First-principles data

crystal & symmetry & case & method & calculated band gap [eV] & experimental value \\
\hline
Ni$_3$VO$_5$ & P$\bar{1}$ & - & r²SCAN+U & 1.25 & - \\
Cs$_4$LiInSn$_3$ & P1 & - & QSGW & 1.22 & - \\
MgAg$_4$Bi$_2$ & C2/m & - & r²SCAN+rVV10 & 0.00 & - \\
Ca$_6$Nb$_5$S$_{16}$ & Cm & NSP calculation & r2SCAN & 0.00 & - \\
CaCl2 & P42/mnm & - & HSE06 & 6.90 & CaCl2 (Pnnm): band gap = 10.5 eV (single crystal, XPS and quantum yield) \\
Ca2(CN2)Cl2 & C2/m & - & HSE06 & 6.00 & - \\
Ba$_2$SrSn$_6$ & P$\bar{3}$1m & - & r2SCAN & 0.00 & - \\
CdGaAlS$_4$ & I$\bar{4}$ & - & HSE06 & 3.54 & - \\